Simulation summary

Within DD-PBE0 on HSE06 geometries, a vacancy–Mg defect pair (V(Zn)–Mg(Zn)) in InGaZnO4 (IGZO) (P2/m) (Ga and Zn ordered in rows, charge -1, spin 1/2, about C1 symmetry, nucleus: Mg with 5 O at 1.98 to 2.09 Å, part of the defect, 4.02 Å from the atom with the most spin) (remark: this charge is never the stable one; the isotropic part lacks core polarization) is found to have an isotropic hyperfine constant a(²⁵Mg) of 0.02 MHz and a ²⁵Mg axial hyperfine parameter b (A∥ = a + 2b) of -0.06 MHz. Within ωB97M-V//PBE0-D3(BJ), the gas-phase reaction Zn(C2H5)(dmap) → Zn(C2H5)(CH3) + CH3N(CH3)CH2CHO (dmap: 1-dimethylamino-2-propoxide) (remark: not checked against measurements) is found to have an enthalpy change for the reaction at 298 K of 153.0 kJ mol⁻¹.